Computed values

[r²SCAN+rVV10] MoSTe on WSSe: interlayer binding energy = 17.97 meV Å⁻², interlayer spacing = 3.798 Å, interface dipole energy = -0.047 eV
[r²SCAN with HSE06 band edges] Ca3Ta–a-Al2O3 interface (remark: a learned potential made the glass; doubtful): barrier height Φ_Bp = 5.055 eV
[r²SCAN] Co substituting for Pt at the PtSi(001)/Si(001) interface, 0.84×10¹⁴ per cm² (remark: the Fermi level reaches a band edge; an idealized interface; this method failed its lab check): ΔΦ_Bn (doped − undoped) = -0.01 eV
[r²SCAN+rVV10] BP (110) covered by Au (001): interfacial separation = 1.96 Å
[r²SCAN] AgW on amorphous HfO2 (remark: a learned potential made the glass): metal work function after separation from the dielectric = 3.989 eV, unrelaxed interfacial separation energy per unit area = 0.852 J m⁻²
[r²SCAN+rVV10] Cu6Sn5 (001)/InAs (110) interface (remark: this method failed a lab check: work of separation): W_sep = 1.16 J m⁻²
[r²SCAN+rVV10] Ta2N (0001)/FeSn2 (110) interface: W_sep = 3.67 J m⁻², shortest film–substrate distance = 2.72 Å, contact potential V_c = 0.41 eV
[HSE06 + spin-orbit coupling] Hg0.1875Cd0.8125S0.875Te0.125/InAs0.25P0.625Sb0.125 interface, coherently strained to (110)-oriented InAs (remark: this method failed a lab check: barrier for electrons): conduction band lineup (InAs0.25P0.625Sb0.125 measured from Hg0.1875Cd0.8125S0.875Te0.125) = 0.105 eV
[r²SCAN+rVV10 with HSE06 band edges] 1L-MoxW1−xS2 (x = 0.5)/1L-HfSeS (remark: this method failed a lab check: barrier for holes): valence band lineup (HfSeS measured from Mo0.5W0.5S2) = -0.059 eV
[r²SCAN] PtSi(001)/Si(001) interface with Bi substituted for Si, 0.84×10¹⁴ per cm² (remark: the Fermi level reaches a band edge; an idealized interface; this method failed its lab check): ΔΦ_Bn (doped − undoped) = -0.17 eV
[r²SCAN with HSE06 band edges] crystalline Ti–a-HfSiO4 interface, with 4.5 O/nm² at the interface (remark: a learned potential made the glass; doubtful): barrier height Φ_Bp = 4.862 eV
[r²SCAN with HSE06 band edges] ZrNi2Ga on 6H-SiC(0001) (remark: this method failed its lab check): barrier height Φ_Bn = 0.76 eV, barrier height Φ_Bp = 2.15 eV
[r²SCAN with HSE06 band edges] ScCo2 contact on Ge (111) (remark: this method failed its lab check): barrier height Φ_Bn = 0.39 eV, barrier height Φ_Bp = 0.26 eV
[r²SCAN+rVV10 with HSE06 band edges] TiSi (110)/Cu2O (110) (remark: this method failed a lab check: a barrier's change between two metals on one substrate): barrier height Φ_Bn = 0.82 eV, barrier height Φ_Bp = 1.13 eV
[r²SCAN+rVV10] NiAs (10-10)/Mg4Nb2O9 (0001) interface: shortest film–substrate distance = 2.75 Å, interface dipole potential = 0.14 eV
[r²SCAN+rVV10] brookite-structured TiO2 (110) covered by RuAl (110) (remark: this method failed its lab check): W_sep = 1.22 J m⁻², work of adhesion (capped at twice the metal surface energy) = 1.22 J m⁻², θ_c = 123 °